Simulation summary

We ran r²SCAN on the (100) surface of SrScPt2Zn (I-4m2) (8.3 Å film) and found that its density of states within about 0.2 eV of the Fermi level is 0.429 states/eV per atom.
We ran LDA on MoNi5 (#189) and found that its density of states within about 0.2 eV of the Fermi level is 1.148 states/eV per atom.
We ran r2SCAN+rVV10 on the (110) surface of HfZrTi2N4 (P4mm) (11.0 Å film) and found that its density of states within about 0.2 eV of the Fermi level is 0.365 states/eV per atom.
We ran LDA on Ta5Pd(110) (#123) (4.6 Å film) and found that its density of states within about 0.2 eV of the Fermi level is 1.242 states/eV per atom.
When the (0001) surface of Ni3Au2In2 (R-3m) (20.0 Å film) is calculated with PBEsol, the density of states within about 0.2 eV of the Fermi level is 0.554 states/eV per atom.
We ran HSE06 on YIrBi (#189) and found that its density of states within about 0.2 eV of the Fermi level is 0.377 states/eV per atom.
We ran r²SCAN on WRu3(100) (#139) (7.6 Å film) and found that its density of states within about 0.2 eV of the Fermi level is 1.016 states/eV per atom.
We ran r²SCAN on Hf8Sn (#139) and found that its density of states within about 0.2 eV of the Fermi level is 0.926 states/eV per atom.
When Sc4NbCo5(110) (#123) (8.7 Å film) is calculated with PBEsol, the density of states within about 0.2 eV of the Fermi level is 0.839 states/eV per atom, the spin polarisation near the Fermi level is 1.75 % and the largest spin moment on one atom is 0.228 μB.
We ran r²SCAN on YIn6(101) (#125) (7.7 Å film) and found that its density of states within about 0.2 eV of the Fermi level is 0.478 states/eV per atom.
When HfZr2Zn3(110) (#123) (11.6 Å film) is calculated with mBEEF, the density of states within about 0.2 eV of the Fermi level is 0.787 states/eV per atom.
We ran SOGGA on Cr2HfVN4(11-20) (#160) (7.6 Å film) and found that its density of states within about 0.2 eV of the Fermi level is 0.667 states/eV per atom, its spin polarisation near the Fermi level is 31.29 % and its largest spin moment on one atom is 3.222 μB.
We ran LDA on a 2D slab of Ti2ZrMoTe8 (#10) (2 layers) (remark: not the ground state) and found that its density of states within about 0.2 eV of the Fermi level is 0.689 states/eV per atom and its largest spin moment on one atom is 0.002 μB.
When Au6Ag2In (#12) is calculated with r²SCAN (remark: doubtful), the density of states within about 0.2 eV of the Fermi level is 0.235 states/eV per atom.
We ran PBEsol on IrPt4Pd3(100) (#139) (7.8 Å film) and found that its density of states within about 0.2 eV of the Fermi level is 1.694 states/eV per atom.
When Ta4PtNi(101) (#124) (5.9 Å film) is calculated with PBEsol, the density of states within about 0.2 eV of the Fermi level is 1.094 states/eV per atom.